Simulation summary

harmonic transition-state theory on rev-vdW-DF2 predicts that BF₂* dissociation to BF* + F* at the (111) surface of iridium (remark: this method missed its lab check on barriers) has a log10 of the forward rate constant in s⁻¹ (200 °C) of 2.3, a log10 of the forward rate constant in s⁻¹ (300 °C) of 4.0, a log10 of the forward rate constant in s⁻¹ (400 °C) of 5.3 and a log10 of the backward rate constant in s⁻¹ (300 °C, per site at unit coverages) of 10.1.
harmonic transition-state theory on RPBE//rev-vdW-DF2 gives the step BCl* + H* → HCl* + B* on the (321) facet of Mo (remark: only an estimate, as no saddle converged) a log10 of the forward rate constant in s⁻¹ (200 °C, per site at unit coverages) of -17.5, a log10 of the forward rate constant in s⁻¹ (300 °C, per site at unit coverages) of -12.0, a log10 of the forward rate constant in s⁻¹ (400 °C, per site at unit coverages) of -8.2 and a log10 of the backward rate constant in s⁻¹ (300 °C, per site at unit coverages) of 4.7.
harmonic transition-state theory on rev-vdW-DF2 gives the surface reaction CH(ads) + O(ads) → OH(ads) + C(ads) on Ru(101̄1) (remark: this method missed its lab check on barriers) a log10 of the forward rate constant in s⁻¹ (200 °C, per site at unit coverages) of -5.2, a log10 of the forward rate constant in s⁻¹ (300 °C, per site at unit coverages) of -2.0, a log10 of the forward rate constant in s⁻¹ (400 °C, per site at unit coverages) of 0.3 and a log10 of the backward rate constant in s⁻¹ (300 °C, per site at unit coverages) of 2.0.
harmonic transition-state theory on rev-vdW-DF2 gives CH₃CH(CH₃)OH* dissociation to CH₃CH(CH₃)O* + H* at the (111) surface of copper (remark: this method missed its lab check on barriers) a log10 of the forward rate constant in s⁻¹ (200 °C) of 3.1, a log10 of the forward rate constant in s⁻¹ (300 °C) of 4.8, a log10 of the forward rate constant in s⁻¹ (400 °C) of 6.0, a log10 of the backward rate constant in s⁻¹ (300 °C, per site at unit coverages) of 3.6 and a log10 of the reaction probability per collision from the gas (300 °C) of -7.0.